We ran Tersoff (force field) on wurtzite BeO [P6₃mc] (ε = +1.6% along [0001], all other strain components zero) and found that its E_strained − E_unstrained is 2.900 meV per atom and its uniaxial stress (tension positive) is 7.745 GPa.
We ran GLLB-SC on MgPbSe2 [P3m1] and found that its electron band mass is 0.46 m0.
When In₃GaP₄ (indium gallium phosphide) [I4̄3m] is calculated with PBEsol, the calculated density is 5.789 g/cm³, the mean nearest-neighbour distance is 2.530 angstrom, the a-axis lattice constant is 6.758 angstrom and the average of the 2 shortest interatomic distances from the P site is 2.582 angstrom.
When Pb₂HfSnO₆ (lead hafnium tin oxide) [P4/mmm] (external pressure of 15 GPa) is calculated with revTPSS, the hole effective mass mh* harmonically averaged over directions is 0.445 m0.
In experiments on CuCr2S4 (spinel, Fd-3m) at ambient pressure, the saturation moment per atom is 0.71 μB. We ran LDA on spinel CuCr₂S₄ (external pressure of 1.5 GPa) and found that its magnetization M is 0.71 Bohr magnetons per atom.
When NaKTaNbO₆ [R3] is calculated with PBEsol, the V/N is 14.0 A^3/atom.
We ran PBE+D3(BJ) on HfF₂I₂ [Cmmm] (uniaxial strain ∥ [100]: -0.8%) and found that its V/N is 30.7 A^3/atom.
When intermetallic Mn₂CuZn [P4/mmm] is calculated with PBEsol, the V/N is 12.6 A^3/atom.